DFT results

At the PBEsol+SOC level, Ti4GaCuZn6 (No. 10) (1 + 1 superlattice) shows a total magnetic moment per atom of 0.36 μ_B/atom.